F-substituted α-Al<sub>2</sub>O<sub>3</sub>(1-102) (initially bare, 6.6 O replaced per nm², 2 F per replaced O), removal of one surface atom as AlF3(g), 1.22 nm² supercell by HSE06//r2SCAN+rVV10 (remark: not checked against measurements; a rebuilt layer, which a real surface needn't reach; an upper bound) => lowest removal energy found among the sites, with any ligands supplied by the surface 3.54 eV
amorphous LaAlO3, one Ne atom, at one cell's bottleneck, in a ring of 1 Al, 3 La and 4 O atoms, centred 1.43 Å from the nearest atom of the undisturbed glass, closest contact Ne to O 2.36 Å by r2SCAN+rVV10 (remark: not checked against measurements; a learned potential made the glass; bonds of the glass change; the top is approximate, as no saddle converged) => energy barrier for permeation from the gas phase to the highest saddle point on the most favourable path through the glass 2.11 eV, activation energy for diffusion, from the most stable site to the top of the easiest path through the glass 1.95 eV, ZPE-corrected minus uncorrected permeation barrier 0.04 eV
SiO<sub>2</sub>-covered Si(110), Si atom (bonded to 1 O at 1.66 Å and 3 Si at 2.34 to 2.40 Å; 5.3 Å from the defect's centre; 0.7 Å into the Si from the interface) at interstitial H (charge +1; 0.1 Å into the amorphous SiO2 from the interface) in a stack by HSE06 ΔSCF (remark: atoms' shifts narrowly missed their lab check; one small model of the interface; the frozen core made Si's shifts 12% too large in test molecules) => ΔBE (Si 2p, same atom, with defect minus without) 0.26 eV
distorted form of the adsorbate-free c-TaN(100) surface, C atom (bonded to H, C and N, and to Ta of the surface; one of 2 alike) of intact adsorbed pyrrole, adsorbate coverage of 0.65 per nm² by RPBE ΔSCF on r2SCAN+rVV10 geometries (remark: its lab check passed, but had no case like this; the thin slab distorts; the surface is metastable, as it has a lower form; the slab is probably too thin, so it may be 0.4 eV off) => binding energy of the C 1s photoemission line (zero at the Fermi level, calibrated using one measured line) 284.98 eV
CH<sub>3</sub>CH<sub>2</sub>CH<sub>2</sub>CH* → CH<sub>3</sub>CH<sub>2</sub>CH<sub>2</sub>C* + H* on the Al-terminated Ni<sub>2</sub>Al<sub>3</sub>(10-11) surface by RPBE//rev-vdW-DF2 (remark: not checked against measurements) => reaction energy with each species adsorbed separately -0.26 eV
SiH3Cl adsorbed on Si-terminated MnP-type RhSi(011) (axes b < a < c) precovered with 4.4 CH2CHCH2 per nm², supercell area of 1.58 nm² by rev-vdW-DF2 (remark: an adsorbed state may be short-lived) => net atoms-in-molecules (AIM) charge of the adsorbate -0.01 e, Δφ on adsorption 0.03 eV, highest harmonic vibrational frequency of the adsorbate 2210 cm⁻¹
a free-standing (0001) film of 4 cation layers cut from hexagonal (P-3m1) La2O3, indexed on a 3.9 × 3.9 × 6.1 Å cell, at -2% biaxial strain, bare by r2SCAN on r2SCAN+rVV10 geometries (remark: not checked against measurements) => surface energy per unit area (mean of both faces, relative to the equally strained crystal) 0.70 J/m2, energy relative to the bulk hexagonal (P-3m1) phase without strain 310.5 meV per cation, energy of the equally strained crystal that it was cut from relative to the bulk hexagonal (P-3m1) phase without strain 28.6 meV per cation, unsigned vacuum potential jump ΔV<sub>vac</sub> between opposite faces 0.00 eV
amorphous InGaZnO<sub>4</sub> quenched at 270 K/ps, O atom (neighbours Ga at 1.84 Å (which has 2 O), Ga at 1.94 Å (5 O), In at 2.18 Å (6 O); 2.68 Å from the defect) at an O vacancy holding one H (charge 0; as H on metal; the missing O was bonded to 1 In, 1 Ga and 1 Zn; nearest metals Ga at 1.3 Å, Zn at 2.2 Å, In at 2.3 Å, In at 3.1 Å and Ga at 3.5 Å) by r²SCAN (remark: not checked against measurements; a learned potential made the glass; it may ionize in a larger cell; this form is never the stable one in HSE06) => A<sub>iso</sub>(¹⁷O) -46.1 MHz, ¹⁷O hyperfine principal value (smallest in magnitude) -33.2 MHz, intermediate-magnitude principal value of the ¹⁷O hyperfine tensor -33.8 MHz, oxygen-17 principal hyperfine parameter A of largest magnitude -71.4 MHz
reaction Si2Cl6* → 2 SiCl3* on Co/Si-terminated CoSi(100) precovered with 0.6 iPr-dad per nm², 1.56 nm² cell, iPr-dad: 1,4-diisopropyl-1,4-diazabutadiene by harmonic transition-state theory on r2SCAN+rVV10//rev-vdW-DF2 (remark: the same calculation in rev-vdW-DF2 missed its lab check on clean surfaces' barriers; the saddle is mainly another motion than the bond's breaking; the slab's lower magnetic state isn't used; may be too fast, as any rise to the separated fragments isn't counted; further bonds break past the saddle) => log10 of the reactive sticking coefficient at 300 °C, neglecting site blocking by the layer 0.0
CHOH on CH<sub>2</sub>CHCHCH<sub>2</sub>-precovered Mo(110) (1.8 CH<sub>2</sub>CHCHCH<sub>2</sub>/nm²), supercell area of 1.12 nm² by optB88-vdW//rev-vdW-DF2 (remark: the same calculation in rev-vdW-DF2 missed its lab check on clean surfaces; the layer has a lower arrangement that the search missed) => formation energy w.r.t. CH<sub>4</sub>(g) + H<sub>2</sub>O(g) + H<sub>2</sub>(g) 1.09 eV
periclase (MgO), Mn<sub>Mg</sub> center, charge +1, spin 2, about D4h symmetry, nucleus: Mn with 6 O at 1.98 to 2.17 Å, part of the defect and with the most spin by HSE06 (remark: transition-metal guests' couplings missed their lab check; the orbital term is left out, and may be large) => ⁵⁵Mn A-tensor principal component (smallest in magnitude) -63.3 MHz, manganese-55 hyperfine tensor eigenvalue with the second-largest absolute value -158 MHz, ⁵⁵Mn principal hyperfine coupling constant (largest in magnitude) -158 MHz, core-polarization contribution to the ⁵⁵Mn isotropic hyperfine constant -242 MHz
perovskite SrHfO<sub>3</sub> with 1 Bi and 1 K for Sr per 8 formula units, lowest-energy configuration found, zero stress, space group Pm, pseudocubic axes a ≤ b ≤ c, single-domain response at 0 K and constant strain by r2SCAN+rVV10 with PBEsol's Born charges and ε∞ (remark: not checked against measurements; the cell is polar, so this may be a frozen ferroelectric's response) => differential permittivity along a averaged over fields from −1 to +1 MV/cm 36.0, a-axis polarisation induced by a field of 1 MV/cm 3.10 μC/cm2, a-axis stored energy density U at 1 MV/cm 1.58 J/cm³
clean 2×1-reconstructed Si(001) with two top layers of Ge, reaction SiH4(g) → SiH3* + H* (dissociative adsorption) at the two atoms of one dimer (bare Ge and bare Ge), 2.36 nm² supercell by transition-state theory on r2SCAN+rVV10 (remark: this method missed its lab check on barriers) => log k (base 10, s⁻¹) referenced to the adsorbed state, T = 1000 °C 9.3
zinc-blende ZnS, Ti<sub>Zn</sub> center, spin magnetic moments of 1 and 2 μB in charge states +1 and 0, respectively by DD-r2SCAN (remark: such barriers missed their lab check, and real ones can be far lower) => classical barrier for electron capture at charge state +1 (configuration-coordinate diagram) 1.68 eV, nonradiative electron capture barrier in the Marcus approximation, charge state +1 before capture 1.45 eV, classical barrier for hole capture at charge state 0 (configuration-coordinate diagram) 1.69 eV, ΔE<sub>b</sub> for h⁺ capture (Marcus), initial charge state 0 1.57 eV
BF(a) + H(a) → HF(a) + B(a) on Rh(100) by harmonic transition-state theory on RPBE//rev-vdW-DF2 => log₁₀(k<sub>1</sub>/s⁻¹), forward step, per site with θ = 1 for each adsorbed reactant, T = 200 °C -8.1, log₁₀(k<sub>1</sub>/s⁻¹), forward step, per site with θ = 1 for each adsorbed reactant, T = 300 °C -4.4, log₁₀(k<sub>1</sub>/s⁻¹), forward step, per site with θ = 1 for each adsorbed reactant, T = 400 °C -1.8, base-10 logarithm of the per-site reverse rate constant in s⁻¹ at 300 °C and unit coverages 5.4
a Si dangling bond (backed by three N) with added H near the interface of Si3N4 on GaN(1-100), 4.5 Å into the amorphous Si3N4 from interface 1 by r²SCAN (remark: one site in one model; this method missed its lab check) => d(Si-H), q = 0 1.455 angstrom, harmonic ν(Si-H) at charge state 0 2404 cm⁻¹, anharmonic Si-H stretch LVM frequency, charge state 0 2345 cm⁻¹, harmonic ω(Si-D) at charge state 0 1729 cm⁻¹, Si-D local vibrational mode (LVM) frequency with anharmonic correction, charge state 0 1699 cm⁻¹
cubic ordered ZnSe<sub>0.25</sub>S<sub>0.75</sub> (P-43m), Al<sub>Zn</sub> center, alloy with ordered site occupancies by DD-RSH-CAM + a hydrogenic model with r2SCAN's band mass (remark: this method missed its lab check) => (+/0) level relative to the valence band maximum 3.67 eV, (+/0) level's depth below the conduction band minimum 0.03 eV
CHF<sub>3</sub> adsorbed on Ge(100)-(2×1) with one OH and one H per dimer, all OH on the same side of the row, adsorbed without dissociation, 0.78/nm² by RPBE-D3//r2SCAN+rVV10 (remark: not checked against measurements) => adsorption energy, negative when adsorption is favourable -0.26 eV
amorphous In-Ga-Zn oxide (In:Ga:Zn = 5:1:6), In atom (neighbours O at 2.04, 2.08, 2.12, 2.25 and 2.25 Å; nearest metal Zn at 3.03 Å; 4.82 Å from the defect) at an O vacancy holding one H (charge 0; as H on metal; the missing O was bonded to 2 In and 2 Zn; nearest metals In at 1.6 Å, In at 2.1 Å, Zn at 2.3 Å, Zn at 3.1 Å and Zn at 3.5 Å) by r²SCAN (remark: a learned potential made the glass; it may ionize in a larger cell; this form is never the stable one in HSE06) => s contribution to the local spin moment in the PAW sphere 0.003 electrons, n<sub>p</sub>↑ − n<sub>p</sub>↓ within the atomic PAW sphere 0.002 electrons, d-projected spin population within the atomic PAW sphere 0.000 electrons
polar o-Hf<sub>0.5</sub>Zr<sub>0.5</sub>O<sub>2</sub> with 6.25% of the cations replaced by Sr and 3.12% of the O sites left vacant as compensation, (001) film, in-plane biaxial strain +2%, a single quasi-random Hf<sub>15</sub>Zr<sub>15</sub>Sr<sub>2</sub>O<sub>62</sub> configuration by r2SCAN+rVV10 => average volume per cation 34.98 Å³, mean polar displacement of the anions from their fluorite sites 0.254 angstrom, average biaxial film stress σ<sub>f</sub> (compressive negative) 7.5 GPa
gas-phase oxidative addition MoHCp(CO)2 + H2 → MoH3Cp(CO)2 by PW6B95-D3(BJ)//ωB97X-D3(BJ) (remark: the same calculation in ωB97M-V missed its lab check on activation energies) => enthalpy change at 298 K from the separated reactants to the singlet activated complex of step 2 of 2 -102.8 kJ mol⁻¹
amorphous indium gallium zinc oxide with an atomic ratio of In:Ga:Zn = 1:3:2, Zn atom (with a share of the trapped electrons; neighbours O at 1.94 and 1.98 Å; nearest metal Ga at 2.43 Å; 1.22 Å from the defect) at an O vacancy with one H 3.9 Å away (charge -1; as H on metal; the missing O was bonded to 2 Ga and 1 Zn; the metals nearest to the vacant site are Zn at 1.2 Å, Ga at 1.8 Å, Ga at 2.2 Å, Zn at 3.1 Å and Zn at 3.6 Å) by LAK ΔSCF on r2SCAN geometries (remark: not checked against measurements; a learned potential made the glass; metals trap two of the electrons, and in HSE06 such forms are almost never as stable as charge +1; includes a lasting rearrangement of the glass; without the cell's charged background, about 0.2 eV higher per unit of positive charge) => zinc 2p core-level binding energy minus its mean value in the film without defects 0.27 eV
beta-Ga<sub>2</sub>O<sub>3</sub> (C2/m), C<sub>O</sub>-V<sub>O</sub>, O sites with 3 Ga ligands, mean bond length 1.91 Å, and 4 Ga ligands, mean bond length 2.01 Å, net spin moment 1 μB when the charge is +1 and 0 μB when it is 0, metastable geometry at charge 0 by r²SCAN (remark: one charge is never the lowest (negative U); a lower electronic state was found; the host also self-traps holes; such values missed their lab check) => spectral width of the emission at T = 0 K (h⁺ capture, initial q = 0) 0.56 eV
the aqueous equilibrium [Pb(C3H2O4)(H2O)3] + C3H2O4²⁻ ⇌ [Pb(C3H2O4)2(H2O)]²⁻ + 2 H2O, ligand, in any protonation state: malonate by r2SCAN-D4/SMD//B3LYP-D4 with no outer waters (remark: the same calculation in ωB97M-V/SMD missed its lab check; the method's mean absolute error on like measurements is 10.1 log units) => log stability constant (log₁₀ K) at 25 °C 7.7